Calculated properties

Q: What does r2SCAN give for Cu2ZnIn (space group P4/mmm)?
A: The electrons per atom (filled shells, In 5p) is 2.7 and the band centre from the Fermi level (filled shells, In 5p) is -4.19 eV.